Simulation summary

intermetallic HfPtNiIn, (110) slab, about 9 Å thick, with Cd for the outermost In | rMS-RPBEl | vacuum work function: 4.1 eV
TaMoS₂Te₂ [Pm], freestanding sheet, 2 layers | HSE03 (remark: doubtful) | vacuum work function: 5.2 eV
Hf5Co4Pd [P4/mmm], (101) surface, 9.2 Å film | r2SCAN meta-GGA | vacuum work function: 4.0 eV
intermetallic Au₄Ag₃In₂, (001) slab, about 8 Å thick (on the ordered crystal's own axes), with Cu for the outermost Ag | HSE06 hybrid DFT (remark: doubtful) | vacuum work function: 4.2 eV
(110) intermetallic Mg₂AuAg surface [Fm3̄m], 6.9 Å film | HSE06 hybrid DFT | vacuum work function: 4.0 eV
(001) intermetallic Ni₂AuCu₈ surface [C2/m], 5.5 Å film | DFT (PBEsol) | vacuum work function: 4.6 eV
(001) intermetallic Nb₂W₂Mo₃ surface [C2/m], 21.1 Å film | HSE06 hybrid DFT | vacuum work function: 3.8 eV
SrAuP (strontium gold phosphide) [I4₁md], (100) surface, 6.4 Å film | r2SCAN meta-GGA (remark: doubtful) | vacuum work function: 3.5 eV
Ca₂RhF₈ (calcium rhodium fluoride) [C2/m], (100) surface, 9.0 Å film | DFT (PBEsol) | vacuum work function: 5.6 eV
L12 Pt3Ag [Pm-3m], (311) surface, 7.1 Å film | DFT-LDA | vacuum work function: 5.6 eV
(0001) intermetallic NbNi₃ surface [P6₃/mmc], 4.3 Å film | HSE06 hybrid DFT | vacuum work function: 4.8 eV
SrZrPI [R3m], (11-20) surface, 4.0 Å film | DFT (PBEsol) | vacuum work function: 2.8 eV
(100) Ni₃GeSe₄ surface [I4̄2m], 10.7 Å film | vdW-DF-cx | vacuum work function: 4.8 eV
Zr₃TaS₈ (zirconium tantalum sulfide) [R3̄m], freestanding sheet, 1 layer | r2SCAN+D3(BJ) | vacuum work function: 5.3 eV
(001) intermetallic BaCa₂Sn surface [Cmcm], 9.0 Å film | r2SCAN meta-GGA | vacuum work function: 2.4 eV
YMnNiGe₂ (yttrium manganese nickel germanide) [I4̄m2], (100) surface, 8.0 Å film | HSE06 hybrid DFT | vacuum work function: 4.1 eV